Computed values

compound; functional; remark; barrier height from the separately adsorbed reactants [eV]
the reaction AlCl* + H* → Al* + HCl* on Cu(111); rev-vdW-DF2; "this method missed its lab check; only an estimate, as no saddle converged; the top lies below the separated reactants or products"; 1.93